Computed values

Calculations on tetragonal BaSc2In2O [No. 123] with r2SCAN yield a ΔEf of -1.27 eV/atom.

With r²SCAN+rVV10, we obtain for tetragonal Tl2CdTe4 [No. 82] a ΔEf of -0.23 eV/atom.

With r2SCAN, we obtain for CuTi4Te8 [P3m1] a ΔEf of -0.72 eV/atom.

Calculations on cubic FeCoAl2 [No. 225] (NM calculation) with r2SCAN yield a ΔEf of -0.33 eV/atom.

Calculations on tetragonal Ca2Y3O2N2H [No. 139] with r²SCAN+rVV10 yield a ΔEf of -2.12 eV/atom.

With r2SCAN, we obtain for Ba3Sc10Ru8 [Cmcm] a ΔEf of -0.46 eV/atom.

Calculations on Ag16Be8Ge7RuO32 [I-4] with HSE06 yield a ΔEf of -1.31 eV/atom.

With r2SCAN, we obtain for orthorhombic LiAg24Ca7F48 [No. 35] a ΔEf of -2.02 eV/atom.

With r²SCAN+rVV10, we obtain for cubic ReTeS [No. 216] a ΔEf of -0.45 eV/atom.

With r2SCAN, we obtain for orthorhombic Ba6Ti4Nb4O19 [No. 38] a ΔEf of -3.12 eV/atom.

With r2SCAN, we obtain for trigonal Na2PtCuSn2 [No. 156] a ΔEf of -0.24 eV/atom.

Calculations on monoclinic Fr2Sc4O7 [No. 14] with r²SCAN+rVV10 yield a ΔEf of -3.28 eV/atom.